Computed values

formula, symmetry, system, method, remark, result
4H-carborundum, P63mc, "defect pair of scandium replacing silicon and chlorine replacing carbon, 4H polytype, charge +2, on the C site with 4 Si at 1.89 Å and the Si site with 4 C at 1.88 to 1.89 Å, atom: Sc with 4 C at 2.06 to 2.33 Å, 1 Cl at 2.49 Å and 3 Si at 2.66 to 2.67 Å, part of the defect", HSE06 ΔSCF on r2SCAN geometries, "such values missed their lab check, which had only other elements", core-level Sc 2p binding-energy shift (relative to Sc on Si's site at charge -1) 1.07 eV
cubic scandium sesquioxide, -, "scandium–oxygen divacancy, charge -3, on the Sc site with 6 O at 2.12 Å, atom: Sc with 5 O at 2.07 to 2.23 Å, 2.0 Å from the defect", r2SCAN ΔSCF, "such values missed their lab check, which had only other elements", core-level Sc 2p binding-energy shift (relative to the same site in the perfect crystal) -1.93 eV; core-level Sc 2p binding-energy shift (relative to the mean over Sc's sites in the perfect crystal) -1.95 eV; initial-state part of the Sc 2p shift (relative to the same site in the perfect crystal) -0.83 eV; final-state (screening) part of the Sc 2p shift (relative to the same site in the perfect crystal) -1.10 eV
ordered Hf0.5Zr0.5O2, Pc, "defect pair of tantalum replacing hafnium and scandium replacing hafnium, polar orthorhombic phase, Hf and Zr in alternate (001) planes, charge 0, atom: Sc with 7 O at 2.06 to 2.42 Å, part of the defect", HSE06 ΔSCF on r2SCAN geometries, "such values missed their lab check, which had only other elements", core-level Sc 2p binding-energy shift (relative to Sc on Hf's site at charge -1) 0.16 eV
wurtzite GaN, P63mc, "F on N's site next to Sc on Ga's site, charge +2, atom: Sc with 3 N at 2.02 to 2.05 Å and 1 F at 2.09 Å, part of the defect", r2SCAN ΔSCF, "such values missed their lab check, which had only other elements", core-level Sc 2p binding-energy shift (relative to Sc on Ga's site at charge 0) 1.46 eV; initial-state part of the Sc 2p shift (relative to Sc on Ga's site at charge 0) 1.56 eV; final-state (screening) part of the Sc 2p shift (relative to Sc on Ga's site at charge 0) -0.10 eV